Y₂AlS [#63]
functional: DFT (r2SCAN)
London penetration depth without defects in r2SCAN, with any correction for spin-orbit coupling: 76 nm
coherence length without defects in r2SCAN, with any correction for spin-orbit coupling: 737 nm
product of λ and the phonons' mean square energy in r2SCAN, with any correction for spin-orbit coupling: 170 meV²
logarithmic mean energy of the phonons that couple in r2SCAN, with any correction for spin-orbit coupling: 12.2 meV

Sc₄SiS₂ [#36]
functional: DFT (r2SCAN)
London penetration depth without defects in r2SCAN, with any correction for spin-orbit coupling: 105 nm
coherence length without defects in r2SCAN, with any correction for spin-orbit coupling: 1039 nm
product of λ and the phonons' mean square energy in r2SCAN, with any correction for spin-orbit coupling: 226 meV²
logarithmic mean energy of the phonons that couple in r2SCAN, with any correction for spin-orbit coupling: 19.6 meV
thermodynamic critical field at 0 K: 2 mT

Cu₃SiS₄ [#121]
functional: DFT (r2SCAN)
London penetration depth without defects in r2SCAN, with any correction for spin-orbit coupling: 89 nm
coherence length without defects in r2SCAN, with any correction for spin-orbit coupling: 1084 nm
product of λ and the phonons' mean square energy in r2SCAN, with any correction for spin-orbit coupling: 284 meV²
logarithmic mean energy of the phonons that couple in r2SCAN, with any correction for spin-orbit coupling: 17.2 meV

Sc₂N [#166]
functional: DFT (r2SCAN)
London penetration depth without defects in r2SCAN, with any correction for spin-orbit coupling: 66 nm
coherence length without defects in r2SCAN, with any correction for spin-orbit coupling: 761 nm
product of λ and the phonons' mean square energy in r2SCAN, with any correction for spin-orbit coupling: 547 meV²
logarithmic mean energy of the phonons that couple in r2SCAN, with any correction for spin-orbit coupling: 32.1 meV

CaRuB [#129]
functional: DFT (r2SCAN)
London penetration depth without defects in r2SCAN, with any correction for spin-orbit coupling: 61 nm
coherence length without defects in r2SCAN, with any correction for spin-orbit coupling: 2385 nm
product of λ and the phonons' mean square energy in r2SCAN, with any correction for spin-orbit coupling: 361 meV²
logarithmic mean energy of the phonons that couple in r2SCAN, with any correction for spin-orbit coupling: 20.5 meV

ScNiSi [#62]
functional: DFT (r2SCAN)
London penetration depth without defects in r2SCAN, with any correction for spin-orbit coupling: 67 nm
coherence length without defects in r2SCAN, with any correction for spin-orbit coupling: 3011 nm
product of λ and the phonons' mean square energy in r2SCAN, with any correction for spin-orbit coupling: 202 meV²
logarithmic mean energy of the phonons that couple: 20.1 meV

Y4MgAg3 [Pmmm]
functional: DFT (r2SCAN)
London penetration depth without defects in r2SCAN, with any correction for spin-orbit coupling: 70 nm
coherence length without defects in r2SCAN, with any correction for spin-orbit coupling: 596 nm
product of λ and the phonons' mean square energy in r2SCAN, with any correction for spin-orbit coupling: 91 meV²
logarithmic mean energy of the phonons that couple in r2SCAN, with any correction for spin-orbit coupling: 10.1 meV
depairing current density without defects: 3.5 MA/cm²

Ba₂LaO₃ [#71]
functional: DFT (r2SCAN)
London penetration depth without defects in r2SCAN, with any correction for spin-orbit coupling: 61 nm
coherence length without defects in r2SCAN, with any correction for spin-orbit coupling: 1032 nm
product of λ and the phonons' mean square energy in r2SCAN, with any correction for spin-orbit coupling: 253 meV²
logarithmic mean energy of the phonons that couple in r2SCAN, with any correction for spin-orbit coupling: 18.8 meV
depairing current density without defects: 2.65 MA/cm²

Sc₃Ni₂In₃ [#189]
functional: DFT (r2SCAN)
London penetration depth without defects in r2SCAN, with any correction for spin-orbit coupling: 59 nm
coherence length without defects in r2SCAN, with any correction for spin-orbit coupling: 1363 nm
product of λ and the phonons' mean square energy in r2SCAN, with any correction for spin-orbit coupling: 130 meV²
logarithmic mean energy of the phonons that couple in r2SCAN, with any correction for spin-orbit coupling: 14.6 meV